First-principles data

wurtzite AlN [P63mc], Ca on Al's site, charge 0, spin 1/2, about Cs symmetry, nucleus: Ca with 5 N at 2.18 to 2.91 Å, part of the defect, 2.22 Å from the atom with the most spin by DD-PBE0 on HSE06 geometries (remark: the isotropic part lacks core polarization) -> A_iso(⁴³Ca) -12.1 MHz, anisotropic ⁴³Ca hyperfine constant b (A∥ = a + 2b) -8.34 MHz